DFT results

| Compound | Space group | Theory | Remark | Total magnetic moment per atom [Bohr magnetons per atom] |
|---|---|---|---|---|
| Li3Sc3Nb2C4 (lithium scandium niobium carbide) | R-3m | DFT-r2SCAN | - | 0.06 |
| Mn2Fe5O12 (manganese iron oxide) | R-3 | r2SCAN+U | - | 0.00 |
| silane | P21/c | r2SCAN+D3 | - | 0.00 |
| bromine | I4/mmm | r2SCAN+D3 | - | 0.00 |
| Tl3NbO4 (thallium niobium oxide) | Imm2 | r2SCAN+rVV10 | - | 0.00 |
| BiP8Cl3 | Cm | r2SCAN+rVV10 | - | 0.00 |
| Ni5Zn2Ge | Pmm2 | DFT-r2SCAN | - | 0.00 |
| LiLaC4 (lithium lanthanum carbide) | P4/mmm | DFT-r2SCAN | - | 0.00 |
| Sc3ReAu2 | P-3m1 | DFT-r2SCAN | - | 0.00 |
| K3TlO3 (potassium thallium oxide) | P21/c | DFT-r2SCAN | - | 0.00 |
| CsRbSe (cesium rubidium selenide) | P4/nmm | r2SCAN+rVV10 | - | 0.00 |
| Mn(NH2)2 | Ibam | r2SCAN+rVV10 | - | 0.00 |
| Tm3Pd3AlGe2 | P-62m | DFT-PBE | 4f moments left out | 0.00 |
| indium antimonide | R-3m | r2SCAN+rVV10 | - | 0.00 |
| K2VCl6 (potassium vanadium chloride) | I4/mmm | r2SCAN+U+rVV10 | the magnetic order is undecided | 0.11 |
| Fe2SiO4F | C2/c | PBE+U | - | 0.00 |
| HfReNi2B2 (hafnium rhenium nickel boride) | P6222 | DFT-r2SCAN | - | 0.00 |
| CdV2O5Cl2 | P21/m | r2SCAN+rVV10 | - | 0.00 |
| Mn6Au2Sn | P4/nmm | DFT-r2SCAN | - | 0.00 |
| MgZn2BeTe4 (magnesium zinc beryllium telluride) | I-42m | HSEsol | - | 0.00 |
| Sr13Cu2S5 (strontium copper sulfide) | P3m1 | DFT-r2SCAN | - | 0.00 |
| La2CdAl3 intermetallic | P6/mmm | DFT-r2SCAN | - | 0.00 |
| Sr3Rh2O7 (strontium rhodium oxide) | I4/mmm | DFT-r2SCAN | the magnetic order is undecided | 0.18 |
| V2ClF3 | R-3m | DFT-r2SCAN | - | 0.00 |